Calculated properties

Compound & Space group & Case & Functional & Remark & Result \\
\hline
Li$_{2}$NiO$_{3}$ & C2/m, #12 & Pd replacing Ni (PdNi), 1 in 12 & SCAN0 & - & calculated largest energy gap near the Fermi level 3.867 eV; calculated HOMO-LUMO gap 3.867 eV \\
Hf$_{2}$Ti$_{4}$In$_{2}$C & I4/mmm, #139 & (101) surface plane, 14.7 Å film & r2SCAN+SOC & doubtful: it includes the strain energy of another functional's geometry & specific surface energy 1.73 J m⁻² \\
InAlS$_{2}$Se & Cmc2$_{1}$, #36 & 2D form, 2 layers & DFT (LDA) & - & conduction band minimum below the vacuum level 4.87 eV \\
Sc$_{4}$C$_{2}$SbTe & P$\bar{6}$m2, #187 & (11$\bar{2}$0) surface plane, 8.6 Å film & PET-MAD-S 1.6 (machine-learned potential) & - & specific surface energy 1.32 J m⁻² \\
Ra$_{2}$MgF$_{6}$ & I4/mmm, #139 & (100) surface plane, 8.2 Å film & DFT-HSE06 & - & mean distance to the closest neighbouring atom 2.239 Å; film thickness t from the outermost nuclear positions 6.777 Å; minimum distance between any two atoms 1.899 Å \\
Nb$_{2}$AsP & Cm, #8 & neutral P vacancy defect (VP) (site 2 of 2), 24-atom cell, from the pure elements & DFT-r2SCAN & - & formation energy 4.66 eV \\
ZrTiN$_{2}$H$_{2}$ & P4mm, #99 & - & DFT-r2SCAN & - & density 4.410 g/cm^3; mean distance to the closest neighbouring atom 2.124 Å; average bond length from Zr to its 8 closest atoms 2.212 Å; average bond length from Ti to its 8 closest atoms 2.170 Å \\
Ag$_{2}$SiTe$_{3}$ & Cc, #9 & (010) surface plane, 6.6 Å film & DFT-HSE06 & - & calculated smallest direct gap 1.253 eV \\
VPt4SSe9 & P3m1 & neutral Pt vacancy (site 3 of 4), 45-atom cell, from the pure elements & vdW-DF-C09 & doubtful: it includes the strain energy of another functional's geometry & formation energy 2.55 eV \\
TiFe$_{2}$Al$_{5}$ & I4/mmm, #139 & (100) surface plane, 7.8 Å film & HSE12s & doubtful: it includes the strain energy of another functional's geometry & specific surface energy 1.55 J m⁻² \\
famatinite Cu$_{3}$SbS$_{4}$ & - & Ga replacing Cu (GaCu) (site 2 of 2), 1 in 12 & DFT-r2SCAN & - & energy of substitution -0.15 eV \\
Ba$_{4}$In$_{2}$O & P2$_{1}$/m, #11 & S replacing O (SO), 1 in 4 & N12 & doubtful: it includes the strain energy of another functional's geometry & energy of substitution 2.28 eV \\
iron pernitride (FeN$_{2}$) & Pnnm, #58 & Ni replacing Fe (NiFe), 1 in 8 & PET-OMat-S (machine-learned potential) & - & energy of substitution 0.41 eV \\
ScHf$_{2}$Zr$_{4}$ & R$\bar{3}$m, #166 & - & DFT-PBEsol & - & V/N 22.4 Å³/atom \\
Cs$_{2}$MoO$_{2}$S$_{2}$ & C2/c, #15 & (001) surface plane, 13.1 Å film & SG4 & doubtful: it includes the strain energy of another functional's geometry & specific surface energy 0.09 J m⁻² \\
Na2Li2PbSb2 & - & (10-11) film, about 8 Å thick (on the ordered crystal's own axes), with In for the outermost Li & WC & - & calculated band gap 0.52 eV \\